{"formula": "Ca5In", "sg": "P4/mmm", "case": "Mg substituting for In, 1 in 4", "xc": "HSE06", "density of states within about 0.4 eV of the Fermi level [states/eV per atom]": 0.733}
{"formula": "MoO6TaV", "sg": "P-42_1m, No. 113", "xc": "MACE-MPA-0 (machine-learned potential)", "remark": "doubtful: it relaxed to a cell whose proportions differ from the given one's by over 8%", "elastic constant C44 [GPa]": 69.03, "Poisson's ratio (Hill average)": 0.322}